DFT results

LDA predicts that the (10-10) surface plane of MgNi3 in #194 (8.9-Å-thick slab) has a vacuum work function of 4.15 eV.
optB86b-vdW gives a lutetium-for-titanium substitution in cubic TiC (on 1 of 16 sublattice sites) a density of electronic states g(E) within roughly 0.4 eV on either side of the Fermi level of 0.168 states/eV per atom.
r2SCAN predicts that the (010) surface of Ca2AuGa in Amm2 (6.1 Å film) has a density of electronic states g(E) within roughly 0.2 eV on either side of the Fermi level of 0.793 states/eV per atom.
HSE06 predicts that the (10-10) surface of In4PAs3 in R-3m (5.7 Å film) (remark: doubtful: it includes the strain energy of another functional's geometry) has a specific surface energy of 0.39 J/m².
r2SCAN gives the (110) surface plane of TiVZn4 in #123 (3.8-Å-thick slab) (remark: doubtful) a vacuum work function of 4.18 eV.
MS-PBEl gives Ag4SiSe4 in #8 a calculated direct gap E_g,dir of 0.838 eV.
r2SCAN gives a niobium-for-molybdenum substitution in MoN in #156 (on 1 of 18 sublattice sites) a substitution energy E_sub of -1.88 eV.
HSE06 predicts that the (001) surface plane of Pb2O3 in #62 (11.7-Å-thick slab) (remark: doubtful: the cells may differ in a second way, such as a distortion that only some of them made, so their differences needn't come from the stated change) has an ionization energy of 5.64 eV.
PBEsol+DMFT gives a chromium-for-manganese substitution in ScMnGe in #129 (on 1 of 8 sublattice sites) a max. long-lived d moment (PM state) of 2.428 Bohr magnetons and a largest equal-time local magnetic moment of any d shell of 2.907 Bohr magnetons.
N12-SX gives the (110) surface plane of KBaHgSb in #216 (11.6-Å-thick slab) a calculated energy band gap of 1.20 eV.
Measurements on ZrS3 (P21/m) find an optical gap of 2.17 eV (monoclinic, single crystal, optical transmission). r2SCAN+rVV10 predicts that ZrS3 in P21/m has a calculated largest E_g near the Fermi energy of 1.437 eV and a calculated E_LUMO − E_HOMO of 1.437 eV.
PBEsol gives Cd substituting for Zr (12-fold site) in Zr5Te4 in I4/m (1 in 15) a substitution energy E_sub of 0.92 eV.
r2SCAN+rVV10 gives Rb2AgCl7 in #12 a m_h* (harmonic average over directions) of 1.932 m_0.
vdW-DF-cx predicts that a neutral Cu vacancy (site 2 of 3) in Cu4Te2S in P21/m (28-atom cell) has a density of electronic states g(E) within roughly 0.4 eV on either side of the Fermi level of 0.514 states/eV per atom.
HSE06 gives the (010) surface plane of Lu4Hf3O12 in #2 (12.1-Å-thick slab) an ionization energy of 7.17 eV.
LDA gives a molybdenum-for-titanium substitution in ilmenite NiTiO3 (doped with 12.5% molybdenum) (remark: not the ground state; doubtful) a net μ_spin per cell of 14 Bohr magnetons and a largest single-site spin moment (m_max) of 1.473 Bohr magnetons.